Simulation summary

## the gas-phase insertion SiH(CH3)3 + SiH2 → CH3Si(CH3)2SiH3
PBE0-D3(BJ)//ωB97X-D3(BJ) results
remark: the same calculation in ωB97M-V missed its lab check on activation energies; a lower saddle may exist
activation enthalpy at 298 K (from separated reactants, singlet path): -88.9 kJ/mol

## the reaction CH2C(O)O* → CHC(O)O* + H* on Ru(10-15)
optB88-vdW//rev-vdW-DF2 results
remark: not checked against measurements
reaction energy (each species adsorbed separately): 0.07 eV

## CHCHCCHCHC* → CHCCHCHC* + CH* on Ni(111)
optB88-vdW//rev-vdW-DF2 results
remark: the same calculation in rev-vdW-DF2 missed its lab check; the barrier may be too low, as DFT didn't follow the whole path
activation barrier from the adsorbed reactant: 0.84 eV

## clean tungsten (110) surface, reaction HfCl4 → HfCl3* + Cl* at a full inhibitor layer of dichlorodimethylsilane (bound by SiMe2Cl2 → SiC2H6* + 2 Cl*; 2.0 per nm²), less one molecule per cell,, in-plane cell area 1.48 nm², pressure of the gas 10 Pa
transition-state theory on r²SCAN+rVV10 results
remark: not checked against measurements; from a constrained structure, not a true saddle; the inhibitors move aside, over an unknown barrier; with estimated vibrations
Arrhenius activation energy of the reaction from the adsorbed state (250 °C): 0.22 eV
log10 of the prefactor of the reaction from the adsorbed state in s⁻¹ (250 °C): 13.1
log10 of the rate constant of the reaction from the adsorbed state in s⁻¹ (250 °C): 11.0
log10 of the reverse rate constant in s⁻¹ (250 °C): 12.6
log10 of the forward rate per site in s⁻¹, ignoring the reverse reaction (250 °C): 4.1

## Mo(NMe2)4 adsorbed on amorphous SiO2 with 4.1 OH per nm², coverage 0.69 per nm², intact
r²SCAN+rVV10 results
remark: this method missed its lab check; one small patch, and a learned potential made the glass; the surface is metastable, as it has a lower form; at best metastable, as a reacted form is lower in r2SCAN+rVV10
adsorption energy (negative if bound): -1.38 eV

## non-crystalline In–Ga–Zn oxide with [In]:[Ga]:[Zn] = 10:1:1, O atom (bonded to 3 In; 3.19 Å from the defect) at an O vacancy (charge 0; the missing O was bonded to 2 In and 1 Zn; nearest metals In at 1.7 Å, In at 1.9 Å, Zn at 2.1 Å, In at 3.4 Å and In at 3.5 Å)
DFT (r2SCAN) results
remark: not checked against measurements; a learned potential made the glass; it may ionize in a larger cell; with the core hole its sign may differ
initial-state O 1s binding-energy shift (relative to its element's mean in the defect-free film): -0.79 eV
initial-state O 1s binding-energy shift (relative to the same atom without the defect): -0.05 eV

## fluorine substituting for oxygen in amorphous gallium zinc oxide with Ga:Zn = 1:5, site-averaged (n = 4), host O bonded to 1 Ga and 3 Zn before substitution
hybrid DFT (HSE06) results
remark: a learned potential made the glass; not checked against measurements
reaction energy of filling the O vacancy (negative if favourable) (from ½F2, charge 0 when empty and +1 when filled, Fermi level at the conduction band minimum): -3.93 eV
reaction energy of filling the O vacancy (negative if favourable) (from ½F2, charge +2 when empty and +1 when filled, Fermi level at the conduction band minimum): -4.97 eV

## amorphous In-Ga-Zn oxide (In:Ga:Zn = 5:1:6), O atom (bonded to 2 In and 1 Zn; 2.61 Å from the defect) at interstitial H (charge +1; as a hydroxyl; nearest metals In at 2.5 Å, In at 2.7 Å, In at 2.7 Å, Zn at 2.8 Å and Zn at 3.0 Å)
DFT (r2SCAN) results
remark: not checked against measurements; a learned potential made the glass; without the cell's charged background, about 0.2 eV higher per unit of positive charge; with the core hole its sign may differ
initial-state O 1s binding-energy shift (relative to its element's mean in the defect-free film): -0.28 eV
initial-state O 1s binding-energy shift (relative to the same atom without the defect): -0.07 eV

## HfO2 in Pca21, vacancy of Hf next to a vacancy of O, charge -1, spin 1/2, on the O site with 3 Hf at a mean 2.10 Å, about C1 symmetry, nucleus: Hf with 7 O at 2.03 to 2.25 Å, 2.08 Å from the atom with the most spin
DD-PBE0 on HSE06 geometries results
remark: this charge is never the stable one; the electron may be partly the host's own
net spin on the atom (in its Voronoi cell): -0.013 electrons

## single gas-phase pair of neutral K and Os atoms, lowest potential curve found, separated-atom asymptote set to zero
scalar-relativistic Hartree-Fock results
remark: not checked against measurements
interaction energy (0.7 Å apart): 635.3 eV
interaction energy (0.8 Å apart): 381.0 eV
interaction energy (0.9 Å apart): 233.6 eV

## gaseous ZnCl(NMe2), name: chloro(dimethylamido)zinc
B2GP-PLYP-D3(BJ)//ωB97X-D3(BJ) results
remark: not checked against measurements
vertical ionization energy: 8.10 eV
adiabatic ionization energy: 7.91 eV
adiabatic electron affinity: 0.55 eV
anion vertical detachment energy: 1.79 eV

## single Ru impurity in OSG (SiCOH) with a CH3/Si ratio of 1, q = +2 e, Fermi level in mid-gap, arithmetic mean over the global-minimum sites of the cells
PBEsol on r²SCAN geometries results
remark: not checked against measurements; the glass is a bond-switching model; this method may prefer other sites
solution energy (against bulk Ru): 7.64 eV
solution energy (against a free Ru atom): -0.13 eV